Simulation summary

Ca3GeSe4 in No. 160 by HSE06 → computed minimum direct band gap 1.38 eV
TlNa3F6 in No. 146 by r2SCAN (remark: without LO-TO splitting) → maximum zone-center phonon frequency (no LO-TO splitting) 450 cm⁻¹